Simulation summary

formula; system; theory; remark; binding energy Eb of the carbon 1s level with respect to the vacuum level of the surface without adsorbates (calibrated to one measured line) [eV]
non-crystalline SiO2 carrying 4.1 OH per nm² of surface; "C atom (in a molecule with no bond to the surface; bonded to 3 H and Si; one of 3 alike) of intact adsorbed SiMe3F, θ = 0.69 nm⁻²"; PBEsol ΔSCF on r2SCAN+rVV10 geometries; "its lab check passed, but had no case like this; one small patch, and a learned potential made the glass; the surface is metastable, as it has a lower form"; 289.32
hydroxyl-covered monoclinic HfO2(-111) with OH densities of 2.3 nm⁻² (terminal) and 2.3 nm⁻² (bridging); "C atom (in C9H16HfN2; bonded to 2 H, N and Hf) of the adsorbed product of the step O-Hf(C5H5)(NMe2)2* + O → O-Hf(C5H5)(NMe2)(NMeCH2)* + OH (earlier: HfCp(NMe2)3 binds at O-H and loses NMe2 as HNMe2), θ = 0.76 nm⁻²"; PBEsol ΔSCF on r2SCAN+rVV10 geometries; "its lab check passed, but had no case like this; the product may have lower forms"; 289.49